## bond-breaking step CH3CH2I* → CH3CHI* + hydrogen adatom on molybdenum (110) with a preadsorbed CH2CHCH2 density of 2.7 nm⁻², cell cross-section 1.12 nm^2
optB88-vdW//rev-vdW-DF2 results
remark: the same calculation in rev-vdW-DF2 missed its lab check on clean surfaces' barriers; the barrier may be too high, as the path starts above the reactants' lowest state; a reactant or product has no intact minimum; further bonds break past the saddle
intrinsic activation energy of the surface step, from the adsorbed reactant: 0.93 eV

## the reaction Al(N(CH3)2)2(acac)* → Al(N(CH3)2)(acac)* + N(CH3)2* on Al-terminated NiAl(100), acac: acetylacetonate
optB88-vdW//rev-vdW-DF2 results
remark: the same calculation in rev-vdW-DF2 missed its lab check
intrinsic activation energy of the surface step, from the adsorbed reactant: 0.56 eV
transition-state energy relative to the gas-phase reactant: -3.71 eV

## reaction Ir(C2H4)2(acac)* → Ir(C2H4)(acac)* + C2H4* on Ir(111) precovered with 7.4 Si per nm², 1.61 nm² cell, acac: acetylacetonate
optB88-vdW//rev-vdW-DF2 results
remark: the same calculation in rev-vdW-DF2 missed its lab check on clean surfaces' barriers; the surface itself rearranges
intrinsic activation energy of the surface step, from the adsorbed reactant: 1.07 eV
transition-state energy relative to the gas-phase reactant: -2.13 eV

## reaction Al(CH3CH(CH2)CH3)2(Cp)* → Al(CH3CH(CH2)CH3)(Cp)* + CH3CH(CH2)CH3* on Al/Cu-terminated η2-CuAl(001) (axes b < c < a)
rev-vdW-DF2 results
remark: this method missed its lab check; an adsorbate's ring lies on the surface, and has nearly left its metal
intrinsic activation energy of the surface step, from the adsorbed reactant: 0.16 eV